V_Ge near the SiO₂/Si₀.₅Ge₀.₅(001) interface with Si₀.₅Ge₀.₅ coherently strained to Si, Si₀.₅Ge₀.₅ side of interface 2, d = 4.9 Å, NN = 2 Ge + 2 Si / HSE06 (remark: one site in one model; one charge is only metastable; a nearby site is lower; a lower state of another sort isn't counted; the defect moves or rebonds away from this site; this method missed its lab check; includes rebonding) / vertical level above valence band of Si0.5Ge0.5 (charge -3 to -2): 1.03 eV / relaxation energy after the vertical transition (charge -3 to -2): 0.25 eV / mass-weighted displacement ΔQ between the charge states (-2/-3): 14.3 amu^½ Å